Calculated properties

GaZnMn2Ge2 in Cmcm by r²SCAN => mean distance from Zn to its 9 nearest neighbours 2.676 Å